- reaction Zn(N(CH3)2)(C2H5)* → Zn(N(CH3)2)* + C2H5* on Mo(110): rev-vdW-DF2 r(Zn···C) of the scissile bond in the transition structure 2.17 angstrom, abs(ν_imag) at the TS, rigid slab 134 cm^-1, q_Bader(ads) at the TS -0.54 e, change in forward activation energy on including zero-point energy -0.05 eV
- Zn(C₂H₅)₂F(a) + WF₅(a) → W(C₂H₅)F₅(a) + Zn(C₂H₅)F(a) on a W(110) surface: rev-vdW-DF2 (remark: a reactant or product has no intact minimum; further bonds break past the saddle) r(Zn···C) of the scissile bond in the transition structure 2.46 angstrom, transition-state C–W distance for the bond being formed 2.62 angstrom, abs(ν_imag) at the TS, rigid slab 341 cm^-1, q_Bader(ads) at the TS -2.08 e, change in forward activation energy on including zero-point energy -0.01 eV
- dissociation step *Zn(C₂H₅)₂F → *Zn(C₂H₅)F + *C₂H₅ on the (0001) facet of Ru: rev-vdW-DF2 r(Zn···C) of the scissile bond in the transition structure 2.22 angstrom, abs(ν_imag) at the TS, rigid slab 54 cm^-1, q_Bader(ads) at the TS -0.45 e, change in forward activation energy on including zero-point energy 0.00 eV
- Zn(C₂H₅)* dissociation into Zn* and C₂H₅* on Rh(111): rev-vdW-DF2 r(Zn···C) of the scissile bond in the transition structure 2.10 angstrom, abs(ν_imag) at the TS, rigid slab 116 cm^-1, q_Bader(ads) at the TS 0.28 e, change in forward activation energy on including zero-point energy -0.05 eV